Calculations on HF2⁻ attack on a Si(OH)2F-OSi(OH)3 cluster representing SiO2 with Si–O bond rupture in aqueous medium (1 M etchant, 2 more waters treated explicitly, associative channel) with r2SCAN-D4/SMD//B3LYP-D4 (remark: this method missed its lab check) yield a Gibbs free energy barrier at 25 °C (largest rise from the reactants or any preceding minimum) of 41.7 kJ/mol and a log10 k (Eyring, per bond, k in s⁻¹, 25 °C, 1 M etchant) of 5.5.
With optB88-vdW on rev-vdW-DF2 geometries, we obtain for an ordered monolayer of the thiol C4H10S (R-SH → RS* + ½ H2, R = butyl) on clean Ti(0001) (areal density 3.85 nm⁻², 2-molecule supercell) (remark: this kind of calculation missed its lab check; r2SCAN+rVV10's magnetism here may be an artefact; such changes were mostly too negative; noisy by about 0.05 eV; without spin, though the layer may be magnetic) a coating-induced work function change of -1.63 eV.
Calculations on an O atom (in HO4Ru; bonded to Ru, and to Si of the surface; O-Ru 1.99 Å, O-surface Si 1.63 Å) of reacted RuO4 (split into HO3Ru (with H from the slab, on Si) and O (on Si)) on H-capped Si(110) with H bonded 1:1 to the top-layer Si atoms (coverage = 0.80/nm2) with r2SCAN on r2SCAN+rVV10 geometries (remark: other products may be lower) yield an initial-state Bader charge of O (no core hole) of -1.28 e, a Bader charge of O with the core hole (hole charge included) of -0.80 e and an adsorbate's uptake of Bader electrons in response to core ionisation (overstates the charge transfer) of 0.63.
With LDA, we obtain for polar orthorhombic (Pca21) Hf0.5Zr0.5O2 with N on 3.12% of the anion sites and compensating vacancies on 1.56% of the O sites ((001) film at -2% biaxial strain, one quasi-random Hf16Zr16O61N2 cell) (remark: not checked against measurements) an average clamped static dielectric constant of 21.5, an out-of-plane static dielectric constant at fixed strain of 23.1, an average high-frequency dielectric constant ε∞ of 5.43, a static dielectric constant for E ∥ a (long axis), clamped cell of 18.9, a κ along b (static, fixed strain) of 22.3 and a polar-axis (c) static dielectric constant, strain-clamped of 23.1.
With harmonic transition-state theory on optB88-vdW//rev-vdW-DF2, we obtain for Al(CH3)2Cl(ads) → Al(CH3)2(ads) + Cl(ads) on Al3Ta(110) (Al termination, Ta precoverage 17.9 nm⁻²) (lateral cell area: 1.4 nm²) (remark: the same calculation in rev-vdW-DF2 missed its lab check on clean surfaces' barriers; no saddle was found on the path; may be too fast, as any rise to the separated fragments isn't counted) a log₁₀ of the surface reaction probability per collision from the gas phase at 300 °C of 0.0.
With PBEsol ΔSCF on r2SCAN+rVV10 geometries, we obtain for a C atom (bonded to 3 H and Al, and to Al of the surface; one of 2 alike) of intact adsorbed AlMe3 on AlN (0001) face with adsorbed fluorine (F/top-layer Al atomic ratio = 0.75) (coverage = 1.00/nm2) (remark: not checked against measurements; the slab has an unscreened polarization field; a bond of the surface opens) a C 1s photoelectron binding-energy shift ΔEb, taking C bonded to 3 H and Al in gaseous (CH3)3Al as zero of 0.61 eV.
Calculations on an O atom (neighbours Zn at 1.95 Å (which has 4 O), Zn at 1.98 Å (4 O), Zn at 2.01 Å (4 O), Zn at 2.02 Å (3 O); 3.26 Å from the defect) at an O vacancy (charge 0; the missing O was bonded to 4 Zn; nearest metals Zn at 1.5 Å, Zn at 1.6 Å, Zn at 1.9 Å, Zn at 2.2 Å and Zn at 3.1 Å) in non-crystalline Ga-Zn oxide of metal composition Ga:Zn = 1:2 (1 eV smearing, energy calibration from the experimental ZnO peak position) with r2SCAN with half a core hole (remark: not checked against measurements; a learned potential made the glass) yield a X-ray absorption cross-section σ at O K-edge peak 1 of 2 of 1.14 Mb and a cross section at the 2nd of 2 maxima in the O K-edge NEXAFS of 0.64 Mb.
Calculations on the reaction I(g) → I(surface) on iridium (100) surface, bare before adsorption, with 0.9 × 10¹⁴ I atoms/cm² adsorbed (A = 1.18 nm² per surface cell) with r2SCAN+rVV10 (remark: this method missed its lab check) yield a coverage-averaged reaction energy, 0 → this coverage of -3.84 eV.